hexagonal Ti₃Fe₃Si₂B [P6̄2m, no. 189] by DFT (PBE) -> V/N 12 Å^3/atom
AuInSe2 [P-421m] by r2SCAN+rVV10 -> density 7.27 g/cm³, energy relative to the most stable decomposition products 23 meV/atom, E_coh per atom 3.39 eV atom⁻¹
orthorhombic Cu(OH)F [P2₁2₁2₁, no. 19] by r2SCAN+rVV10 -> computed E_gap 1.2 eV
trigonal TiV₂I₆ [P3̄m1, no. 164] by r2SCAN+U+rVV10 -> V/N 33 Å^3/atom
monoclinic Mn(OH)₃ [Cc, no. 9] by r2SCAN+U+rVV10 -> density 3.41 g/cm³, energy relative to the most stable decomposition products 20 meV/atom
trigonal LaGeBr [P3̄m1, no. 164] by vdW-DF-cx -> density 5.57 g/cm³, energy relative to the most stable decomposition products 60 meV/atom, density of states at the Fermi level 0.39 per eV per atom
NbO2 [P42/mnm] by r2SCAN meta-GGA -> density 5.84 g/cm³, energy relative to the most stable decomposition products 45 meV/atom, E_coh per atom 6.79 eV atom⁻¹, density of states at the Fermi level 0.28 per eV per atom; vs expt.: NbO2 (tetragonal, I41/a): density 5.9 g/cm³ (theoretical density), cohesive energy 6.9272 eV per atom (0 K)
Cr2UO6 [P-31m] by r2SCAN+U -> formation energy per atom -2.7 eV atom⁻¹
cubic KAlF₃ [Fm3̄m, no. 225] by HSE06 hybrid DFT -> computed minimum direct band gap 4.47 eV
rhombohedral Li₃Lu₃As₄ [R3̄m, no. 166] by r2SCAN meta-GGA -> shear modulus G 58.7 GPa, E 138 GPa
monoclinic CsTl₂GaF₆ [P2₁/m, no. 11] by HSE06 hybrid DFT -> computed E_gap 5.5 eV
monoclinic PbSiSe₃ [P2₁/c, no. 14] by r2SCAN+rVV10 -> magnetic moment 0.0 μB/atom